Formula	Symmetry	System	Functional	Remark	Result
the asymmetric 45.0° grain boundary (4 -4 1)/(-1 -14 10) (Σ99) in fcc Ir	-	-	PBEsol + Landauer transport	the same calculation in r2SCAN missed its lab check	specific resistance (resistance × area) 0.671 fΩ m²; electron reflection coefficient R (mean), (4 -4 1) side incidence 57.6 %; electron reflection coefficient R (mean), (-1 -14 10) side incidence 58.0 %; Landauer conductance divided by cross-sectional area 0.8605 ×10¹⁵ S/m²
the aqueous cleavage of the Si-N bond of Si(OSiH3)3-NHSiH3 (a cluster model of silicon oxynitride) by water	-	3 further explicit waters, in pure water, associative path	ωB97M-V/C-PCM//B3LYP-D4	this method missed its lab check	Gibbs energy change ΔG for forming the prereaction complex from the separated reactants at 25 °C 29.8 kJ/mol; ΔG of TS1 for Si-O bond formation at 25 °C with respect to the separate reactants 52.8 kJ/mol; ΔG(INT1, adduct) at 25 °C relative to separated reactants 50.5 kJ/mol; TS2 free energy referenced to the free reactants (H-transfer step, T = 25 °C) 88.0 kJ/mol; G_rel of intermediate 2 (adduct, 25 °C, reference: reactants at infinite separation) 91.2 kJ/mol; free energy of adduct intermediate IM3 with respect to the isolated reactants at 25 °C 31.0 kJ/mol
monoclinic ZrO2	P21/c	Ta on Zr's site	r²SCAN	-	Ta–O nearest-neighbour bond length for charge 0 2.00 angstrom; off-center displacement of Ta (charge state 0) 0.03 angstrom
Si42C10O64 model of amorphous silicon oxycarbide containing 9 at.% carbon and no hydrogen	-	one Ar atom, passing through a ring of 9 Si and 9 O at one periodic cell's bottleneck, centred 2.46 Å from the nearest atom of the undisturbed structure, closest contact 2.61 Å between Ar of the gas and O of the glass	PBE0-D3(BJ) on r2SCAN+rVV10 geometries	not checked against measurements; the glass is a bond-switching model	overall permeation barrier along the optimal minimum-energy path (MEP) through the glass, referenced to the isolated gas species 0.54 eV; percolation barrier for diffusion through the glass, measured from the deepest site 0.79 eV
tetragonal (P42/nmc) HfO2 with Pr on 12.5% of the cation sites and compensating vacancies on 3.12% of the O sites	-	stress-free, one quasi-random Hf28Pr4O62 cell	r2SCAN+rVV10	not checked against measurements; the tetragonal cell is distorted, and is tetragonal only on average; 4f levels left out	calculated VBM–CBM gap (counting any defect levels) 4.6 eV
gaseous SiH3(OMe)⁺	-	doublet, cation of: methoxysilane	ωB97X-D3(BJ)	-	maximum Hirshfeld atomic spin population among the single-atom H ligands at the Si centre 0.04; Hirshfeld spin on the OMe ligand 0.90
amorphous oxide with a metal composition of In:Ga:Zn = 2:1:1	-	18 Zn atoms, no defects, quench #6	LAK on r2SCAN geometries	such values missed their lab check; a learned potential made the glass	mean absolute ⁶⁷Zn NQCC (C_Q) over all Zn nuclei 24.9 MHz; average magnitude of C_Q(⁶⁷Zn) for the 13 Zn atoms bonded to 4 O 26.2 MHz; average magnitude of C_Q(⁶⁷Zn) for the 4 Zn atoms bonded to 5 O 13.5 MHz
strontium-doped ZrO2 in the polar Pca2_1 phase, Sr on 3.12% of cation sites with compensating V_O on 1.56% of O sites	-	Zr31SrO63 SQS (one configuration), (111) film, in-plane strain +1% biaxial, single domain, long axis labelled 1, polarization axis labelled 3 with its sense taken from the fluorite parent	r2SCAN+rVV10	not checked against measurements	piezoelectric charge constant d33,f of a clamped film, perpendicular to the film plane -2.07 pm/V
diamond cubic silicon	-	O substitutional, charge q = 0, off-site relaxation of O, quasi-interstitial beside the vacant site	r²SCAN	-	on-site IFC of O (softest axis) 2.7 eV/Å²; middle eigenvalue of the on-site force-constant matrix of O 5.1 eV/Å²; maximum principal value of the onsite force-constant tensor Φii of the oxygen atom 34.3 eV/Å²
amorphous In-Ga-Zn oxide (In:Ga:Zn = 1:1:2)	-	O vacancy holding two H (charge +1; as two H on metals; the missing O was bonded to 1 In and 3 Zn; nearest metals Zn at 1.8 Å, Zn at 2.1 Å, In at 2.1 Å, Zn at 2.6 Å and Zn at 3.5 Å)	HSE06 on r2SCAN geometries	not checked against measurements; a learned potential made the glass; this form is never the stable one in HSE06	standard deviation of the complete electron paramagnetic resonance line shape from hyperfine coupling to indium, gallium and hydrogen nuclei 29.0 mT; square root of the second central moment of the full EPR spectrum due to In, Ga and H hyperfine interactions without the nucleus contributing most 11.5 mT; spin participation ratio (as a fraction of a cell of about 160 atoms) 0.066
amorphous InGaZnO4 of low density (5.53 g/cm³)	-	In atom (neighbours O at 2.09, 2.13, 2.18, 2.21, 2.26 and 2.34 Å; nearest metal Zn at 2.93 Å; 5.14 Å from the defect) at an O vacancy (charge +1; the missing O was bonded to 2 In and 1 Ga; nearest metals Ga at 1.3 Å, In at 1.9 Å, In at 2.7 Å, Ga at 3.3 Å and Zn at 3.6 Å)	r²SCAN	a learned potential made the glass; this form is never the stable one in HSE06	s contribution to the local spin moment in the PAW sphere 0.002 electrons; p-electron spin moment of the atom within its PAW sphere 0.001 electrons; atomic d spin population ρd within the PAW radius 0.001 electrons
aqueous speciation reaction [NbO(C2H3O2)(OH)2(H2O)] + H2O = [NbO(C2H3O2)(OH)3(H2O)]^- + H^+	-	ligand, in any protonation state: acetate	r2SCAN-D4/SMD//B3LYP-D4 with 12 explicit outer waters	the same calculation in ωB97M-V/SMD missed its lab check; the method's mean absolute error on like measurements is 2.6 log units	pKa (25 °C) 1.2
dipolar dissociation (DD) channel e⁻ + MoClBr → Cl⁻ + [MoBr]⁺ + e⁻ (gas phase)	-	-	B2GP-PLYP-D3(BJ)//ωB97X-D3(BJ)	not checked against measurements	thermochemical threshold at 0 K 8.39 eV
aqueous-phase Si–O bond cleavage by H2O in a Si(CH3)(OH)2-OSiH3 cluster model of low-k organosilicate glass	-	3 additional explicit water molecules, pure water, associative mechanism	ωB97M-V/SMD//B3LYP-D4	this method missed its lab check	in vacuo electronic energy contribution to the free energy of activation at 25 °C 41.6 kJ/mol; continuum solvation contribution to the Gibbs energy of activation at 25 °C 1.3 kJ/mol; zero-point energy contribution to the Gibbs free energy of activation at 25 °C 14.8 kJ/mol; thermal enthalpy term in the activation free energy at 25 °C -6.0 kJ/mol; entropic contribution (−TΔS‡) to the Gibbs free energy of activation at 25 °C 56.9 kJ/mol
near-interface N dangling bond back-bonded to three Ga for Si3N4 on polar GaN faces	-	0.8 Å into the GaN from interface 2, the N face, (000-1), of GaN against Si3N4, total charge 0, reaction: N• + H2 → N-H + H	RPBE	one path at one site in one model; the released atom ends up bonded, not free; no saddle lies above both ends; not checked against measurements	energy of the transition state with respect to the neutral dangling bond plus free H2 0.78 eV
gas-phase insertion TS for SiH2Cl2 + SiF2 → SiH2ClSiClF2	-	via the spin-singlet route	ωB97X-D3(BJ)	-	length of the breaking Si–Cl bond 2.32 angstrom; bond order (Mayer) of the Si–Cl bond undergoing cleavage 0.65; Si···Si distance (forming bond) 2.44 angstrom; Mayer bond order of the nascent Si–Si bond 0.79; r_Si–Cl (forming bond) 2.28 angstrom; Mayer bond order of the forming Si-Cl bond 0.70
clean (110) surface of tungsten	-	Hf atom (in C6H18HfN3; bonded to 3 N, and to 2 W of the surface) of the adsorbed product of the step Hf(NMe2)4 → Hf(NMe2)3* + NMe2*, surface concentration Γ = 0.88 nm⁻²	r2SCAN ΔSCF on r2SCAN+rVV10 geometries	not checked against measurements; the product may have lower forms; less sure for a transition metal in a compound	core-level Hf 4f7/2 binding-energy shift (relative to Hf bonded to 4 N in gaseous Hf(NMe2)4, after adding the adsorbate-free surface's work function) -0.43 eV; initial-state part of the Hf 4f7/2 shift (relative to Hf bonded to 4 N in gaseous Hf(NMe2)4, after adding the adsorbate-free surface's work function) 2.17 eV; final-state (screening) part of the Hf 4f7/2 shift (relative to Hf bonded to 4 N in gaseous Hf(NMe2)4, after adding the adsorbate-free surface's work function) -2.60 eV
As substituting for Si at the coincidence interface of tetragonal MoSi2(110) with Si-terminated 3C-SiC(111)	-	1 solute per 0.71 nm², 4:9 surface unit cell match, twist angle 0.1°, SiC strain -2% and -2.3%	RPBE	the same calculation in r2SCAN missed its lab check; an idealized interface, with no sites tried inside the SiC; includes a transfer of charge that parted faces wouldn't have	Rice-Wang ΔW_sep per solute, solute retained on the cleaved SiC surface (< 0 embrittling) -1.72 eV
tetragonal molybdenum monoboride	I41/amd	r²SCAN geometry	r²SCAN	-	areal ballistic conductance for transport normal to the (001) plane 0.586 ×10¹⁵ S/m²; areal ballistic conductance for transport normal to the (100) plane 0.782 ×10¹⁵ S/m²; areal ballistic conductance for transport normal to the (110) plane 0.762 ×10¹⁵ S/m²; areal ballistic conductance for transport normal to the (101) plane 0.778 ×10¹⁵ S/m²; areal ballistic conductance for transport normal to the (111) plane 0.759 ×10¹⁵ S/m²
clean TiN(100)	-	2,2,6,6-tetramethyl-3,5-heptanedione (enol) adsorbed, 1.78 nm² supercell	r2SCAN+rVV10	-	nearest-neighbor distance from the molecule's O to surface Ti 2.01 angstrom; nearest-neighbor distance from the molecule's C to surface Ti 2.30 angstrom; maximum C-O bond elongation upon adsorption 14 %; net Bader charge of the adsorbed molecule -1.24 e
a-Ga-Zn-O (cation ratio Ga:Zn = 5:1)	-	Ga atom (bonded to 4 O; 2.34 Å from the defect) at interstitial H (charge +1; as a hydroxyl; nearest metals Ga at 2.3 Å, Ga at 2.4 Å, Zn at 2.4 Å, Ga at 2.7 Å and Ga at 2.8 Å)	LAK on r2SCAN geometries	such values missed their lab check; a learned potential made the glass	⁷¹Ga quadrupolar coupling constant C_Q -13.5 MHz
H/Ge(110) surface, H-covered everywhere but the reaction site	-	reaction GeH4(g) → GeH3* + H* (dissociative adsorption) at two bonded surface atoms (bare Ge and bare Ge), 1.36 nm² surface cell	HSE06-D3(BJ)//r2SCAN+rVV10 with a CCSD(T) cluster correction	r2SCAN+rVV10 missed its lab check on barriers	Ea from the adsorbed state 0.94 eV; ΔE‡ measured from the infinitely separated reactants 0.60 eV; barrier for the reverse reaction 2.48 eV; overall energy barrier (largest rise from any state to a later one) 0.94 eV
reaction Ru(EtCp)(dmpd)* + H* → Ru(dmpd)* + EtCpH* on Ru(0001) precovered with 10.1 H per nm²	-	1.59 nm² cell, EtCpH: 1-ethylcyclopentadiene, dmpd: 2,4-dimethylpentadienyl	harmonic transition-state theory on r2SCAN+rVV10//rev-vdW-DF2	the same calculation in rev-vdW-DF2 missed its lab check on clean surfaces' barriers; the search may have missed a lower arrangement of the layer; only an estimate, as no saddle converged; may be too fast, as any rise to the separated fragments isn't counted	log10 of the forward rate constant in s⁻¹ at 200 °C, per site at unit coverages -4.4; log10 of the forward rate constant in s⁻¹ at 300 °C, per site at unit coverages -1.2; log10 of the forward rate constant in s⁻¹ at 400 °C, per site at unit coverages 1.0
amorphous oxide with a metal composition of In:Ga:Zn = 5:1:3	-	Zn atom (bonded to 4 O; 3.96 Å from the defect) at interstitial H (charge -1; as H on metal; nearest metals Zn at 1.7 Å, In at 1.8 Å, Zn at 2.6 Å, Zn at 3.1 Å and Ga at 3.2 Å)	r²SCAN	such values missed their lab check; a learned potential made the glass; usually not the lowest form at this charge	QCC C_Q for Zn-67 43.7 MHz; η (EFG) 0.62